compound, symmetry, method, remark, energy of formation [eV/atom]
ReTaS3Se, P3m1, PBE+rVV10L, doubtful: it includes the strain energy of another functional's geometry, -0.69
Ir2Mn5Mo, Amm2, BLYP, doubtful: it includes the strain energy of another functional's geometry, -0.04